First-principles data

rhombohedral TaZrC$_2$ (R$\bar{3}$m), Ti$_{Zr}$, site fraction 1/8 | r2SCAN+SOC | density of states within about 0.4 eV of the Fermi level 0.252 states/eV per atom
trigonal Bi$_2$AuZr$_6$ (P31m), Sc$_{Zr}$ (11-fold site), site fraction 1/18 | WC | density of states within about 0.4 eV of the Fermi level 0.808 states/eV per atom
CaTi2O4 (Cmcm), Mg substituting for Ca, 1 in 6 | r2SCAN+SOC | density of states within about 0.4 eV of the Fermi level 0.417 states/eV per atom
monoclinic Zr$_3$ScY$_2$N$_6$ (C2/m), N$_{i}^{0}$, 36-site supercell | r2SCAN | density of states within about 0.4 eV of the Fermi level 0.239 states/eV per atom
rhombohedral Y$_8$Ge$_3$SbTe$_4$ (R$\bar{3}$m), N$_{i}^{0}$, 32-site supercell | LDA | density of states within about 0.4 eV of the Fermi level 0.202 states/eV per atom
monoclinic ordered PtSe$_{1.5}$Te$_{0.5}$ (P2/m), Bi$_{Te}$, site fraction 1/4 | rVV10 | density of states within about 0.4 eV of the Fermi level 0.324 states/eV per atom
tetragonal AlGa$_4$Pt$_3$La$_2$ (P$\bar{4}$m2) | optPBE-vdW | density of states within about 0.4 eV of the Fermi level 0.581 states/eV per atom
trigonal Sc$_3$GeS$_2$ (P$\bar{3}$m1), Co$_{Ge}$, site fraction 1/4 | HISS | density of states within about 0.4 eV of the Fermi level 0.327 states/eV per atom
trigonal Zn$_2$Ag$_2$Ca$_3$P$_4$ (P$\bar{3}$m1), Y$_{Ca}$ (next to 3 Ag, 6 P and 3 Zn), site fraction 1/9 | PBEsol | density of states within about 0.4 eV of the Fermi level 0.218 states/eV per atom
trigonal Al$_3$Ru$_6$TaTi$_2$ (P$\bar{3}$m1), V$_{Al}^{0}$ (site 2 of 2), 36-site supercell | r2SCAN+SOC | density of states within about 0.4 eV of the Fermi level 0.709 states/eV per atom
Ba2Au2Al6Si3 (I4mm), Hg substituting for Al (next to 1 Al and 4 Au), 1 in 12 | PBEsol | density of states within about 0.4 eV of the Fermi level 0.339 states/eV per atom
CaPt3Cu2 (P6/mmm) | MS1 | density of states within about 0.4 eV of the Fermi level 0.585 states/eV per atom
monoclinic TaSrBa$_2$O$_6$ (P2$_1$/c), F$_{O}$ (site 2 of 3), site fraction 1/24 | r2SCAN | density of states within about 0.4 eV of the Fermi level 0.837 states/eV per atom
TaNb2MoW12 (Fmmm) | r2SCAN+SOC | density of states within about 0.4 eV of the Fermi level 0.385 states/eV per atom
monoclinic Sc$_6$As$_3$SeS$_2$ (C2/m), V$_{Sc}^{0}$ (next to 3 As, 2 S and 1 Se), 36-site supercell | r2SCAN | density of states within about 0.4 eV of the Fermi level 0.316 states/eV per atom
Pd9CuBi2 (P4/mmm), neutral He interstitial, 24-atom cell | r2SCAN+SOC | density of states within about 0.4 eV of the Fermi level 0.547 states/eV per atom
orthorhombic Y$_8$O$_5$N (C222) | PBEsol (remark: doubtful: it relaxed to a cell whose proportions differ from the given one's by over 8%) | density of states within about 0.4 eV of the Fermi level 0.575 states/eV per atom | energy of mixing from Y4N3 and Y4O3 in the I4/mmm structure -14.81 meV/atom
orthorhombic MoW$_2$Ge$_2$Si$_4$ (Fmm2) | LDA | density of states within about 0.4 eV of the Fermi level 0.179 states/eV per atom
CeNiB4 (I4/mmm), Ba substituting for Ce (21-fold site), 1 in 4 | HSE06 | density of states within about 0.4 eV of the Fermi level 0.433 states/eV per atom
orthorhombic Zr$_6$NO$_2$ (Pnnm) | HSE06 | density of states within about 0.4 eV of the Fermi level 0.390 states/eV per atom
orthorhombic PtFeRuNb (Pmmm), Nb$_{Ru}^{0}$, 32-site supercell | PBEsol | density of states within about 0.4 eV of the Fermi level 0.871 states/eV per atom | spin polarisation near the Fermi level -18.70 % | net spin moment of the cell 11.84 μB | largest spin moment on one atom 1.772 μB
ZrNbV4 (F-43m), Hf substituting for Zr, 1 in 4 | r2SCAN | density of states within about 0.4 eV of the Fermi level 1.592 states/eV per atom
SrMnSi (P4/nmm) | r2SCAN+rVV10 | density of states within about 0.4 eV of the Fermi level 0.613 states/eV per atom | spin polarisation near the Fermi level -19.81 % | largest spin moment on one atom 2.699 μB
SrAg9Zn3 (P-1), neutral Ag vacancy (12-fold site), 26-atom cell | HSE06 | density of states within about 0.4 eV of the Fermi level 0.300 states/eV per atom